Task: estimate the DFT-PBEsol result for MgSn₅ (space group Cmmm, #65).
Answer: density of states within about 0.2 eV of the Fermi energy 0.460 states/eV per atom

Task: estimate the DFT-r2SCAN result for MoPd₄ (space group I4/m, #87) (+3% (001) biaxial strain, out-of-plane dimension fixed).
Answer: density of states within about 0.2 eV of the Fermi energy 0.823 states/eV per atom, energy relative to the unstrained structure 34.59 meV per atom and half-trace of the in-plane stress tensor (compression negative) 11.39 GPa

Q: What does LDA (VWN) give for VAu₄ (space group I4/mmm, #139)?
A: The density of states within about 0.2 eV of the Fermi energy is 0.650 states/eV per atom.

Task: estimate the rev-vdW-DF2 result for TiRu₂CN₂ (space group Cm, #8) (lattice parameters set to TiMo₂CN₂ values).
Answer: density of states within about 0.2 eV of the Fermi energy 0.506 states/eV per atom

Task: estimate the r2SCAN+rVV10 result for V₅Ga (space group Cmmm, #65).
Answer: density of states within about 0.2 eV of the Fermi energy 0.958 states/eV per atom

Task: estimate the LDA (VWN) result for As₂Te₂Se (space group Immm, #71).
Answer: density of states within about 0.2 eV of the Fermi energy 0.487 states/eV per atom

Task: estimate the DFT-PBEsol result for MnFeCoSn (space group Pmmm, #47) (lattice parameters set to MnCoRuSn values).
Answer: density of states within about 0.2 eV of the Fermi energy 1.268 states/eV per atom, avg. Fermi velocity vF 1.979 10⁵ m/s, spin polarization near EF -19.59 % and largest on-site spin moment 3.017 μ_B

Task: estimate the DFT-r2SCAN result for LaYC₄ (space group Cmmm, #65).
Answer: density of states within about 0.2 eV of the Fermi energy 0.289 states/eV per atom

Task: estimate the PBEsol+SOC result for TaMoIr₂ (space group I4̄m2, #119).
Answer: density of states within about 0.2 eV of the Fermi energy 0.875 states/eV per atom

Task: estimate the DFT-PBEsol result for Rh₂Ni (space group Immm, #71).
Answer: density of states within about 0.2 eV of the Fermi energy 1.668 states/eV per atom, avg. Fermi velocity vF 2.684 10⁵ m/s, GH 131.4 GPa, modulus of elasticity (Hill average) 339.9 GPa, VRH Poisson's ratio 0.293 and longitudinal sound velocity vl (polycrystalline) 6.199 km s⁻¹

Q: What does WC give for ScInCdAl (space group Pmmm, #47)?
A: The density of states within about 0.2 eV of the Fermi energy is 0.355 states/eV per atom.

Q: What does WC give for Sc₂Au₄ZnGa (space group P4/mmm, #123)?
A: The density of states within about 0.2 eV of the Fermi energy is 0.480 states/eV per atom.

Task: estimate the r2SCAN+SOC result for W₂NbIr (space group P4₂/mmc, #131).
Answer: density of states within about 0.2 eV of the Fermi energy 1.040 states/eV per atom

Task: estimate the SG4 result for Be₂SnGeBi₂As₂ (space group C2, #5).
Answer: density of states within about 0.2 eV of the Fermi energy 0.066 states/eV per atom

Q: What does DFT-HSE06 give for NiAuIn (space group Imma, #74)?
A: The density of states within about 0.2 eV of the Fermi energy is 0.332 states/eV per atom.

Task: estimate the r2SCAN+D3(BJ) result for TiPtS2Se2 (space group P-3m1) (at 6 GPa).
Answer: density of states within about 0.2 eV of the Fermi energy 0.204 states/eV per atom